DFT results

At the PBE level, Co₂Pd (P-3m1, No. 164) (under biaxial strain of -3% in the (0001) plane) shows a density of states within about 0.2 eV of the Fermi energy of 0.756 states/eV per atom, a ⟨vF⟩ of 4.231 10⁵ m/s, a degree of spin polarisation around EF of -53.54 % and a max. atomic spin moment ms of 1.764 μB.

At the PBEsol level, SmSbTe (P4/nmm, No. 129) (under +1.5% shear between [110] and [001]) shows a density of states within about 0.2 eV of the Fermi energy of 3.119 states/eV per atom, a degree of spin polarisation around EF of 84.79 %, a max. atomic spin moment ms of 5.313 μB, an E(ε) − E(0) of 0.291 meV per atom and a shear stress of 0.232 GPa.

According to r²SCAN, Zr₂Rh₄AlSb (R-3m, No. 166) (under biaxial strain of -2% in the (0001) plane) has a density of states within about 0.2 eV of the Fermi energy of 0.333 states/eV per atom, an E(ε) − E(0) of 11.29 meV per atom and a mean biaxial stress (tension positive) of -5.566 GPa.

At the SCAN level, AlB2-type VB2 (P6/mmm) shows a density of states within about 0.2 eV of the Fermi energy of 0.386 states/eV per atom and a ⟨vF⟩ of 5.099 10⁵ m/s.

At the r²SCAN level, HfTi2Si3 (Cmmm) (at 4 GPa) (remark: doubtful) shows a density of states within about 0.2 eV of the Fermi energy of 0.482 states/eV per atom.

According to PBE, KLaTiNbO₆ (F-43m, No. 216) (under uniaxial strain of +0.8% in the [111] direction) has a density of states within about 0.2 eV of the Fermi energy of 0.199 states/eV per atom.

According to TPSS, MnCo (P-6m2, No. 187) (uniaxial ε_[0001] = +3%, ε⊥ = 0) has a density of states within about 0.2 eV of the Fermi energy of 1.398 states/eV per atom and a ⟨vF⟩ of 3.078 10⁵ m/s.

At the r²SCAN level, FeCoB2 (I-4m2) shows a density of states within about 0.2 eV of the Fermi energy of 0.313 states/eV per atom, a degree of spin polarisation around EF of -42.77 % and a max. atomic spin moment ms of 1.852 μB.

According to vdW-DF, CdNiTe2 (R-3m) (on the lattice of MnNiTe2) has a density of states within about 0.2 eV of the Fermi energy of 0.625 states/eV per atom and a ⟨vF⟩ of 5.457 10⁵ m/s.

At the optB88-vdW level, VAsBr (P3m1, No. 156) (under uniaxial strain of +2% in the [1-100] direction) shows a density of states within about 0.2 eV of the Fermi energy of 0.696 states/eV per atom, a ⟨vF⟩ of 1.754 10⁵ m/s, a degree of spin polarisation around EF of 49.17 % and a max. atomic spin moment ms of 0.879 μB.

At the LDA level, L11 CuNi (R-3m, No. 166) (remark: doubtful) shows a density of states within about 0.2 eV of the Fermi energy of 0.789 states/eV per atom.

At the PBE level, LaPd₃B (Pm-3m, No. 221) shows a density of states within about 0.2 eV of the Fermi energy of 0.876 states/eV per atom.